First-principles data

- amorphous form of InGaZnO4, O atom (bonded to 1 In and 2 Zn; 3.52 Å from the defect) at interstitial H (charge -1; as a hydroxyl; nearest metals Zn at 2.2 Å, Zn at 2.3 Å, Ga at 2.4 Å, In at 2.7 Å and In at 3.0 Å): LAK on r2SCAN geometries (remark: such values missed their lab check; a learned potential made the glass; it may ionize in a larger cell; metals trap two of the electrons, and in HSE06 such forms are almost never as stable as charge +1; includes a lasting rearrangement of the glass) ¹⁷O QCC (C_Q) 4.27 MHz
- zinc-blende GaAs (F-43m), interstitial Ni, net spin 1 μB at charge +1 and 0 μB at charge 0, in a metastable form at charge 0: DFT-r2SCAN (remark: one charge would lose its carrier to a band; this method missed its lab check) (+1/0) thermodynamic transition level above the valence band edge -0.01 eV, (+1/0) thermodynamic transition level below the conduction band edge 0.97 eV
- diffusion of the Al interstitial or interstitialcy along the Σ5 (001) twist grain boundary in diamond-cubic Si, charge +1: DFT-r2SCAN (remark: not checked against measurements; no finite-size charge correction; not relaxed in its magnetic state) lowest activation energy for migration along the boundary minus that in the bulk 0.34 eV
- HfCp(NMe2)3 adsorbed on fluorinated β-Ga2O3(010), with 2.9 terminal F and 8.7 bridging F per nm², coverage 0.73 per nm², intact: r2SCAN+rVV10 (remark: the surface is metastable, as it has a lower form) distortion energy of the surface on adsorption 2.24 eV, ΔE_def of the adsorbate 2.32 eV, interaction term of the adsorption energy, with adsorbate and surface in their deformed geometries -7.90 eV, non-local van der Waals contribution to the adsorption energy -1.02 eV
- Pd2Al3 (#164), Pd self-interstitial: RPBE + dilute-defect thermodynamics (remark: not checked against measurements) low-temperature effective formation energy at exact stoichiometry 0.55 eV
- cluster of 2 Ir atoms on the bare TaC(100) surface, unreacted with the surface: DFT-PBEsol (remark: the same calculation in r2SCAN+rVV10 missed its lab check) energy of the heaped or upright form less the flat-lying form 3.13 eV
- hydrogen-terminated Si0.5Ge0.5(100) (2×1 reconstruction, one hydrogen atom at each end of every dimer), band of the antisymmetric C-H stretch of CH3 bonded to N (the lower in wavenumber of 2 such; 9 modes per cell) at the reacting site after the step Si-H* + Hf(NMe2)4 → Si-Hf(NMe2)3* + HNMe2, simulation cell of 1.2 nm²: rev-vdW-DF2 (remark: one random arrangement of the alloy; the product may have lower forms) intensity-weighted average harmonic wavenumber 2907 cm-1
- Mo (110), bare, reaction Mo(PhEt)2 → C16H19Mo* + H* (by C-H scission; Mo(PhEt)2 = bis(ethylbenzene)molybdenum) at a full inhibitor layer of ethanol (bound by EtOH → C2H5O* + ½ H2; 5.9 per nm²), supercell area of 1.54 nm²: r2SCAN+rVV10 (remark: not checked against measurements; an unconfirmed saddle) ETS relative to the separated reactants 0.64 eV, activation barrier from the adsorbed state 1.14 eV, change in transition-state energy on inhibition, inhibited minus uninhibited, most favourable site on each surface 4.17 eV
- a-Ga-Zn-O (cation ratio Ga:Zn = 1:1), O atom (bonded to 2 Ga and 1 Zn at 1.84 to 1.95 Å) (the lower in coupling of 2 such), no defects, quench #2: r2SCAN with semicore states (remark: such values missed their lab check; a learned potential made the glass) ¹⁷O QCC (C_Q) 4.83 MHz
- gas-phase reaction Se(NHtBu)2 → Se(NHtBu) + NHtBu: PBE0-D3(BJ) (remark: not checked against measurements) DH_298 (bond dissociation enthalpy) 198.5 kJ mol⁻¹, ΔS_rxn at 298 K and 1 bar 213 J/(mol K)
- Hf(OiPr)4 adsorbed on bare Cu2O(111), molecular adsorption, coverage 0.81 nm⁻²: HSE06-D3//r2SCAN+rVV10 (remark: not checked against measurements; counts from the monomer, though the vapour can be largely dimers) E_ads (negative for stable adsorption) -4.37 eV
- interstitially incorporated Cu in amorphous W2C, largest interstitial voids as initial sites, relaxed, arithmetic mean over sites: PBEsol on r2SCAN geometries (remark: not checked against measurements; a learned potential made the glass; the glass settled further at some sites) formation energy in the Cu-rich limit (bulk Cu reference) 0.63 eV
- gas-phase reaction V(CF3)4 → V(CF3)3 + CF3: a collision-limit estimate on ωB97M(2)//PBE0-D3(BJ) (remark: not checked against measurements; the functionals disagree widely; a species has a lower, rearranged form) maximum possible log10 k∞ at 200 °C, k∞ in s⁻¹ -6.3, maximum possible log10 k∞ at 300 °C, k∞ in s⁻¹ -1.6, maximum possible log10 k∞ at 400 °C, k∞ in s⁻¹ 1.7
- gas-phase reaction PH2(OEt) → PH + EtOH: CCSD(T)//PBE0-D3(BJ) (remark: not checked against measurements; the products need a change of spin) single-step enthalpy barrier at 298 K 265.3 kJ mol⁻¹
- reaction Al(CH3CH(CH2)CH3)2(Me-amd)* → Al(CH3CH(CH2)CH3)2* + Me-amd* on Al-terminated RuAl(100), Me-amd: N,N'-dimethylacetamidinate: rev-vdW-DF2 (remark: this method missed its lab check; no saddle was found on the path) Ea along the proposed path (from the adsorbed reactant) 0.18 eV, maximum energy along the proposed reaction path, relative to the gas-phase reactant -1.68 eV
- non-crystalline In–Ga–Zn oxide with [In]:[Ga]:[Zn] = 1:3:6, O atom (bonded to 4 Zn; 3.27 Å from the defect) at interstitial H (charge +1; as a hydroxyl; nearest metals Zn at 2.4 Å, Zn at 2.5 Å, Zn at 2.7 Å, Ga at 2.9 Å and In at 2.9 Å): HSE06 on r2SCAN geometries (remark: such values missed their lab check; a learned potential made the glass) ¹⁷O QCC (C_Q) -0.49 MHz